Q: What does DD-PBE0 on HSE06 geometries give for Nb on Hf's site next to Sc on Hf's site in monoclinic HfO2 (P21/c) (charge -1, spin 1/2, about C1 symmetry, nucleus: Sc with 7 O at 2.06 to 2.31 Å, part of the defect, 3.85 Å from the atom with the most spin)?
A: The integrated spin magnetization in the atom's Voronoi volume is 0.004 electrons.

Q: What does r2SCAN on HSE06 geometries give for a Fe atom occupying a Si lattice site (Fe_Si) in zincblende SiC (3C polytype, charge +2, spin 1, about Td symmetry, nucleus: Si with 4 C at 1.88 to 1.89 Å, 4.37 Å from the atom with the most spin, mean of 6 alike) (remark: may be spin-contaminated)?
A: The integrated spin magnetization in the atom's Voronoi volume is 0.000 electrons.